amorphous HfOF2, ligand transfer F* + SiHCl(CH3)2 → Cl* + SiHF(CH3)2, which hands Cl to a top Hf atom (originally bonded to 6 F), 1.39 nm² cell by r2SCAN+rVV10 (remark: one site of one small amorphous model) -> d_Cl-Hf (new bond, product) 2.30 Å